Computed values

At the DFT-r2SCAN level, a substitutional cobalt impurity at the copper site in LaNi4Cu [F-43m] (substituted fraction x = 1/4) (remark: doubtful) shows a substitution energy E_sub of 0.32 eV.
According to DFT-r2SCAN, a substitutional phosphorus impurity at the nitrogen site (next to 1 In, 2 Sc and 3 Y) in Y3Sc3In2N8 [P2/m] (substituted fraction x = 1/16) has a substitution energy E_sub of 2.48 eV.
At the DFT-r2SCAN level, As substituting for Si in Y5Si3 [P63/mcm] (1 in 12) shows a substitution energy E_sub of -1.43 eV.
At the SevenNet-l3i5 (machine-learned potential) level, a substitutional gold impurity at the copper site (7-fold site) in SrHfCu4Al2 [P-6m2] (substituted fraction x = 1/16) shows a substitution energy E_sub of -0.84 eV.
At the DFT-r2SCAN level, a substitutional indium impurity at the zinc site (site 3 of 3) in MgCu4Zn3 [P4/mmm] (substituted fraction x = 1/12) shows a substitution energy E_sub of 0.44 eV.
According to BEEF-vdW, Ti substituting for Sn in NiAs-type SnCu [P63/mmc] (1 in 16) (remark: doubtful) has a substitution energy E_sub of 0.99 eV.
At the DFT-r2SCAN level, a substitutional aluminum impurity at the silicon site (next to 8 Mo and 2 Si) in tetragonal Mo5Si3 [I4/mcm] (substituted fraction x = 1/18) shows a substitution energy E_sub of 0.53 eV.
According to r2SCAN+D3(BJ), a substitutional iodine impurity at the selenium site (6-fold site) in Sb2Se2Te [R3m] (substituted fraction x = 1/14) has a substitution energy E_sub of 0.71 eV.